Calculated properties

## free-standing (001)-cut membrane of rutile-structured SnO₂ (P42/mnm) comprising 10 cationic layers, double-sided HF adsorption, 1 per side per 23 Å² cell
r2SCAN+rVV10 results
remark: not checked against measurements; sensitive to the arrangement of H
mean Bader charge of the cations in cation layer 1 from the higher-vacuum-level face: 2.56 e
mean Bader charge of the cations in cation layer 2 from the higher-vacuum-level face: 2.60 e
mean Bader charge of the cations in cation layer 3 from the higher-vacuum-level face: 2.60 e
mean Bader charge of the cations in cation layer 4 from the higher-vacuum-level face: 2.60 e
mean Bader charge of the cations in cation layer 5 from the higher-vacuum-level face: 2.60 e
mean Bader charge of the cations in cation layer 6 from the higher-vacuum-level face: 2.60 e

## isolated slab with 8 metal-atom layers built from bulk P42/nmc Hf₀.₅Zr₀.₅O₂ in the (112) orientation, hkl relative to a 3.6 Å × 3.6 Å × 5.2 Å cell, alternating Hf and Zr cation planes, each surface covered with 1 HCl per 37 Å² cell
r2SCAN+rVV10 results
remark: not checked against measurements; it may have no barrier to the lower form; sensitive to the arrangement of H; only metastable
mean Bader charge of the cations in cation layer 1 from the higher-vacuum-level face: 2.62 e
mean Bader charge of the cations in cation layer 2 from the higher-vacuum-level face: 2.65 e
mean Bader charge of the cations in cation layer 3 from the higher-vacuum-level face: 2.69 e
mean Bader charge of the cations in cation layer 4 from the higher-vacuum-level face: 2.68 e
mean Bader charge of the cations in cation layer 5 from the higher-vacuum-level face: 2.68 e
mean Bader charge of the cations in cation layer 6 from the higher-vacuum-level face: 2.69 e